First-principles data

At the HSE06 level, the (001) surface of PtSbAs in P21/c (9.4 Å film) shows a density of states within about 0.2 eV of the Fermi level of 0.208 states/eV per atom.
At the BEEF-vdW level, the Hf₂MoPtSi₂ (110) surface in Pmn2₁ (film thickness 9.7 Å) (remark: doubtful: it includes the strain energy of another functional's geometry) shows a surface energy of 2.29 J/m2.
According to PBEsol, a vanadium-on-tungsten substitution in ζ-Fe2N-type CW₂ (sublattice concentration 1/16) has a substitution energy of -0.99 eV.
At the r2SCAN+rVV10 level, I₆KMnSb in P312 (remark: doubtful: it includes the strain energy of another functional's geometry) shows a formation energy of -1.05 eV/atom.
According to SevenNet-l3i5 (machine-learned potential), HfLaN₃Nb in P2₁/m has a bulk modulus of 195 GPa.
At the PBEsol+SOC level, CdFe₂O₄ in I4₁/amd shows a largest spin moment on one atom of 3.740 μB and a largest orbital moment on one atom, in size of 0.033 μB.
Experiment gives undoped Bi2GeTe4 (R-3m) a band gap of 0.18 eV. According to LDA, a palladium-on-germanium substitution (Pd(Ge)) in Bi₂GeTe₄ in R3̄m (sublattice concentration 1/4) has a theoretical widest gap near the Fermi level of 0.399 eV and a theoretical gap between filled and empty levels of 0.000 eV.
According to PBEsol, the (100) surface of BaGa3Al in I4mm (11.4 Å film) (remark: doubtful) has a density of states within about 0.2 eV of the Fermi level of 0.477 states/eV per atom.
At the MS-PBEl level, the AgGaMgPt (110) surface in F4̄3m (film thickness 8.9 Å) shows a density of states within about 0.2 eV of the Fermi level of 0.361 states/eV per atom.
At the OFR2 level, VW₃ in Immm (remark: doubtful: the average over energy may be far from the value at the Fermi level itself, and can even change the other way) shows a density of states within about 0.4 eV of the Fermi level of 0.462 states/eV per atom.
According to HSE06+D3(BJ), an iron-on-silicon substitution (Fe(Si)) in CdI2-type S₂Si (sublattice concentration 1/9) has a theoretical gap between filled and empty levels of 1.425 eV, a net spin moment of the cell of 2 μB and a largest spin moment on one atom of 2.391 μB.
According to r2SCAN+D3(BJ)-ATM, a neutral vacancy on the tin sublattice (V(Sn)) (next to 6 Au) in AuCuSn₂ in P3̄m1 (supercell size: 36 atoms) has a density of states within about 0.4 eV of the Fermi level of 0.342 states/eV per atom.
According to PBEsol, S₃TeZn₄ in P4̄3m (remark: doubtful) has a static dielectric constant of 10.0.
At the HSE06 level, CrRh₂₀V₃ in Fmm2 shows a formation energy of -0.18 eV/atom.
According to PBEsol, the (110) surface of V2CrCo in P4/mmm (4.1 Å film) has a density of states within about 0.2 eV of the Fermi level of 1.210 states/eV per atom and a largest spin moment on one atom of 0.000 μB.
At the r2SCAN level, a zirconium-on-gallium substitution (Zr(Ga)) in B2 CoGa (sublattice concentration 1/16) shows a density of states within about 0.4 eV of the Fermi level of 0.503 states/eV per atom, a spin polarisation near the Fermi level of 12.73 %, a net spin moment of the cell of 7.556 μB and a largest spin moment on one atom of 0.606 μB.